Computed values

| Crystal | Space group | Case | Method | Remark | Result |
|---|---|---|---|---|---|
| intermetallic CuCo$_{3}$Al$_{2}$ | P4/mmm, tetragonal | - | DFT-r2SCAN | doubtful | elastic stiffness coefficient c$_{11}$ 112.1 GPa; elastic stiffness coefficient c$_{12}$ 173.8 GPa; elastic stiffness coefficient c$_{13}$ 150.2 GPa; elastic stiffness coefficient c$_{33}$ 177.3 GPa; elastic stiffness coefficient c$_{44}$ 150.8 GPa |
| SiTe | R-3m | Ni substituting for Si, 1 in 14 | SevenNet-l3i5 (machine-learned potential) | doubtful: it includes the strain energy of another functional's geometry | substitution energy -1.41 eV |
| CdCa$_{2}$AsSb | Cmc2$_{1}$, orthorhombic | (100) slab, 8.8 Å thin film | BLYP | doubtful: it includes the strain energy of another functional's geometry | γ$_{surf}$ 0.55 J/m² |
| MgCd$_{6}$ZnSe$_{8}$ (magnesium cadmium zinc selenide) | I-4m2, tetragonal | neutral interstitial H, 32-site supercell | DFT-r2SCAN | - | maximum displacement of a host atom from its unrelaxed position 0.574 Å |
| RbNbI6 | R-3 | - | DFT-r2SCAN | - | K$_{0}$ 9 GPa |
| Zr$_{2}$Ge (zirconium germanide) | I4/mmm, tetragonal | (100) slab, 5.8 Å thin film | DFT-HSE06 | doubtful: it includes the strain energy of another functional's geometry | γ$_{surf}$ 1.90 J/m² |
| intermetallic HfTiZnGa | I-4m2, tetragonal | - | DFT-HSE06 | - | average DOS within approximately ±0.2 eV of the Fermi level 0.571 states/eV per atom; mean magnitude of the group velocity on the Fermi surface 3.936 10⁵ m/s |
| La2Cu4Zn3In | P-4m2 | neutral Cu vacancy (site 3 of 3), 30-atom cell | DFT-PBEsol | - | average DOS within approximately ±0.4 eV of the Fermi level 0.672 states/eV per atom |